First-principles data

SiTeS [P21/c] by HSE06 -> calculated VBM–CBM gap 2.2 eV
Tl8Ti8W7O34(SO6)F8 [C2] by r²SCANh -> calculated VBM–CBM gap 3.8 eV
triclinic CsSe3Sn [P-1] by r²SCAN -> calculated VBM–CBM gap 1.5 eV
low-temperature tetragonal CoLa2O4 by HSE06 -> calculated VBM–CBM gap 2.9 eV
orthorhombic lanthanum yttrium oxide by HSEsol -> calculated VBM–CBM gap 6.3 eV
ZrNiAl [P-62m] by r²SCAN -> calculated VBM–CBM gap 0.0 eV
orthorhombic CaPb3Se4 [Cmmm] by G0W0 with spin-orbit coupling -> calculated VBM–CBM gap 0.6 eV
orthorhombic FeIn12O28V3 [Imm2] by HSE06 -> calculated VBM–CBM gap 2.5 eV
BiAs3Te6 [R3m] by HSE06+D3 (remark: without spin-orbit coupling) -> calculated VBM–CBM gap 0.4 eV
rhombohedral Al3GaU2 [R-3m] by r²SCAN -> calculated VBM–CBM gap 0.0 eV
cubic AgBiF6Rb2 [Fm-3m] by HSE06 -> calculated VBM–CBM gap 4.0 eV
cubic Cd3Se4Zn [P-43m] by G0W0 with spin-orbit coupling -> calculated VBM–CBM gap 1.8 eV